[r²SCAN+SOC] Mg6ZnS2Se5 (R3m) (remark: doubtful: it includes the strain energy of another functional's geometry): formation energy = -1.42 eV per atom
[PET-OMat-S (machine-learned potential)] Li2PbGeSe4 (I-42m): formation energy = -0.74 eV per atom
[GGA-PBEsol] TaNbSi3As (Cm): formation energy = -0.21 eV per atom
[PET-OMat-S (machine-learned potential)] TaWRe2P4 (Fmm2): formation energy = -0.41 eV per atom
[r²SCAN+D3(BJ)-ATM] Rb2LaBiSe4 (P2/m): formation energy = -1.51 eV per atom
[WC] Mg2ZnP2 (P3m1) (remark: doubtful: it includes the strain energy of another functional's geometry): formation energy = -0.54 eV per atom
[r²SCAN] TaC (P-62m): formation energy = -0.23 eV per atom; vs expt.: TaC (Fm-3m): formation enthalpy = -34.6 kcal/mol (298 K)
[GGA-PBEsol] NaCa2SbO (P4/mmm): formation energy = -1.68 eV per atom